DFT-HSE06 predicts that S substituting for Se (next to 2 Cd and 2 Zn) in Cd2Zn3Se2Te3 in Cm (1 in 6) has a calculated maximum gap around the Fermi energy of 1.783 eV and a calculated energy separation between the highest filled and lowest empty states of 1.783 eV. HISS gives a two-dimensional (2D) nanosheet of MoSSe in R3m (layer count 4) a calculated minimum direct band gap of 2.041 eV and a harmonic average of the effective mass of holes over crystal directions of 0.812 m_e. DFT-PBEsol predicts that a slab cut parallel to the (100) plane of Rh<sub>7</sub>V<sub>3</sub> (~13 Å slab cut parallel to the {110} planes of the cubic parent structure) has a DOS near E<sub>F</sub> (about ±0.2 eV) of 0.935 states/eV per atom. DFT-PBEsol predicts that PbSn<sub>3</sub>Cu<sub>2</sub> in Pn-3m has a calculated energy gap of 0.00 eV. TM gives La2Ru2Al in C2/c a volume per atom of 21.6 Å³ per atom. DFT-PBEsol gives a neutral Ti monovacancy (site 1 of 3) in Co<sub>4</sub>MoTi<sub>5</sub> in P4/mmm (40-atom cell, chemical potentials of the pure elements) a ΔE<sub>f</sub> of 2.53 eV. DFT-r2SCAN gives a Hf dopant on a Pd site in A15 PdV<sub>3</sub> (sublattice concentration 1/8) an a-axis length of 4.805 Å, a mean dopant-site bond length (CN = 12) of 2.730 Å and a ΔV<sub>atom</sub>/V<sub>atom</sub> of 1.525 %. DFT-r2SCAN predicts that Sn<sub>2</sub>Pd<sub>2</sub>Y(100) in P4/nmm (6.6 Å thin film) has a WF of 4.11 eV.